{"compound": "TiTaNbIr", "space_group": "F-43m, #216", "system": "-0.5% biaxial strain parallel to (001)", "method": "PET-MAD-S 1.6 (machine-learned potential)", "remark": "without LO-TO splitting", "top optical phonon [cm-1]": 238}
{"compound": "Ba3SnO4", "space_group": "I4/mmm, #139", "method": "optB88-vdW", "remark": "without LO-TO splitting", "top optical phonon [cm-1]": 472}
{"compound": "LuCoBN", "space_group": "P4/nmm, #129", "method": "MACE-MPA-0 (machine-learned potential)", "remark": "without LO-TO splitting", "top optical phonon [cm-1]": 913}
{"compound": "ordered ZrTe0.75Se0.25", "space_group": "C2, #5", "method": "SG4", "remark": "without LO-TO splitting", "top optical phonon [cm-1]": 244}